Computed values

Task: estimate the r2SCAN+rVV10 result for a Pca2_1 HfO$_{2}$ (111) slab in vacuum (5 cation layers) (clean slab at +3% equibiaxial strain, polar axis along [001]) (remark: the same calculation in HSE06 missed its lab check; the k-mesh can miss a band edge).
Answer: ionisation potential from the bulk valence band maximum at the positively polarised face 6.73 eV and bulk-referenced ionization potential of the negatively polarized surface 7.54 eV

Q: What does one-shot HSE06 on r2SCAN+rVV10 orbitals and geometries give for a Pca2_1 ZrO$_{2}$ (110) slab in vacuum (8 cation layers) (polar axis along c, 2 O per surface replaced by 2 F each, per 37 Å² cell) (remark: not checked against measurements; the k-mesh can miss a band edge)?
A: The energy from the valence band maximum to the vacuum level (average of both surfaces) is 10.31 eV, the average electron affinity (EA) of the top and bottom surfaces is 4.52 eV and the computed E$_{gap}$ (counting any surface states) is 5.79 eV.

Q: What does r2SCAN+rVV10 give for a Pca2_1 Hf$_{0.5}$Zr$_{0.5}$O$_{2}$ (110) slab in vacuum (12 cation layers) (polar c axis, layer-by-layer Hf/Zr ordering, no adsorbates) (remark: not checked against measurements; the k-mesh can miss a band edge)?
A: The energy from the valence band maximum to the vacuum level (average of both surfaces) is 5.83 eV, the average electron affinity (EA) of the top and bottom surfaces is 1.82 eV and the computed E$_{gap}$ (counting any surface states) is 4.01 eV.

Task: estimate the r2SCAN+rVV10 result for a Pca2_1 HfO$_{2}$ (100) slab in vacuum (6 cation layers) (polar axis c, 1×2 cell, bare, doped with 1 Al for Hf and 1 interstitial H per 51 Å² cell, dopants in the middle layers) (remark: not checked against measurements; the doped film is only metastable; the k-mesh can miss a band edge).
Answer: surface ionization potential on the side where the vacuum level lies higher 7.67 eV, ionisation energy I measured to the lower of the slab's two vacuum levels 7.59 eV, electron affinity E$_{ea}$ of the termination with the higher vacuum energy 3.36 eV, E$_{EA}$ on the low-vacuum-level side of the slab 3.28 eV and computed E$_{gap}$ (counting any surface states) 4.31 eV